Calculated properties

In2O3 (Ia-3) at a substitutional Se doping level of 1.9×10²¹/cm³ (6.25% of In positions), ordered neutral dopants, site coordinated by 6 O, undoped-host r2SCAN lattice, point symmetry 1
functional: r2SCAN meta-GGA
remark: not checked against measurements; another form is close in energy, and other methods may prefer it
average bond length around Se: 2.152 angstrom
min. NN distance of Se: 1.779 angstrom
longest first-neighbour distance around the selenium atom: 2.681 angstrom
displacement of the Se atom from its ideal lattice site: 0.25 angstrom
average first-nearest-neighbor (1NN) distance at the host site prior to substitution: 2.189 angstrom
mean lattice strain Δa/a on cell relaxation: 0.396 %

AlAs (F-43m) at 6.25% Se occupancy of the As site (1.4×10²¹ Se atoms per cm³), neutral dopants in a periodic supercell, lattice constants fixed at the undoped r2SCAN values, -43m site symmetry
functional: r2SCAN meta-GGA
remark: not checked against measurements
average bond length around Se: 2.555 angstrom
displacement of the Se atom from its ideal lattice site: 0.00 angstrom
average first-nearest-neighbor (1NN) distance at the host site prior to substitution: 2.459 angstrom